a freestanding (001)-oriented HfO2 thin film 3 cation layers thick, cut from the ferroelectric orthorhombic Pca2_1 phase (polar along c, 1×2 lateral cell, O²⁻ excess on the positive face and equal deficit on the negative face, each 1 per 52 Å²) was studied in r2SCAN+rVV10 (remark: not checked against measurements; it may have no barrier to the lower form; only metastable), where its average bond length of 2-fold coordinated O at the negative polar surface equals 2.00 Å, its mean net atomic charge from Bader analysis for oxygen bonded to 2 cations on the face at the negative end of the polarisation equals -1.23 e, its average bond length of 3-fold coordinated O at the negative polar surface equals 2.16 Å, its mean net atomic charge from Bader analysis for oxygen bonded to 3 cations on the face at the negative end of the polarisation equals -1.33 e, its average bond length of 4-fold coordinated O at the negative polar surface equals 2.18 Å and its mean net atomic charge from Bader analysis for oxygen bonded to 4 cations on the face at the negative end of the polarisation equals -1.35 e.
Within r2SCAN+rVV10, a freestanding (001)-oriented ZrO2 thin film 8 cation layers thick, cut from the ferroelectric orthorhombic Pca2_1 phase (polar c axis, in-plane lattice parameters relaxed, as-cut surface areas, clean surfaces, faces labeled by the as-cut polarization) (remark: not checked against measurements; the film left that phase as it relaxed, and what it became depends on the search) is found to have a ⟨M–O⟩ bond length of 2-coordinated O at the positive polar (P⁺) termination of 2.01 Å, an average Bader charge of 2-fold coordinated O on the positive polar surface of -1.26 e, a ⟨M–O⟩ bond length of 3-coordinated O at the positive polar (P⁺) termination of 2.08 Å, an average Bader charge of 3-fold coordinated O on the positive polar surface of -1.31 e, a ⟨M–O⟩ bond length of 4-coordinated O at the positive polar (P⁺) termination of 2.23 Å and an average Bader charge of 4-fold coordinated O on the positive polar surface of -1.38 e.
a freestanding (001)-oriented Hf0.5Zr0.5O2 thin film 6 cation layers thick, cut from the ferroelectric orthorhombic Pca2_1 phase (polar axis c, Hf and Zr in alternate planes, with 1 × (O added as a peroxide) on each face per 26 Å² cell, faces named by its polarization as cut) was studied in r2SCAN+rVV10 (remark: not checked against measurements; the film left that phase as it relaxed, and what it became depends on the search), where its average bond length of 2-fold coordinated O at the negative polar surface equals 2.03 Å, its mean net atomic charge from Bader analysis for oxygen bonded to 2 cations on the face at the negative end of the polarisation equals -1.26 e, its average bond length of 3-fold coordinated O at the negative polar surface equals 2.05 Å, its mean net atomic charge from Bader analysis for oxygen bonded to 3 cations on the face at the negative end of the polarisation equals -1.27 e, its average bond length of 4-fold coordinated O at the negative polar surface equals 2.24 Å and its mean net atomic charge from Bader analysis for oxygen bonded to 4 cations on the face at the negative end of the polarisation equals -1.36 e.
the 4-cation-layer rutile (P42/mnm) TiO2(110) slab in vacuum (2×1 supercell, 1 H2O adsorbed on each surface per 38 Å² cell) was studied in r2SCAN+rVV10 (remark: not checked against measurements), where its average surface M–O_2c bond length equals 1.84 Å, its mean net Bader charge of surface O coordinated to 2 metal atoms equals -1.08 e, its average surface M–O_3c bond length equals 1.97 Å, its mean net Bader charge of surface O coordinated to 3 metal atoms equals -1.20 e, its average M–H2O bond length for surface H2O coordinated to 1 cation equals 2.25 Å and its average Bader charge on surface H2O species coordinated to 1 metal atom equals 0.04 e.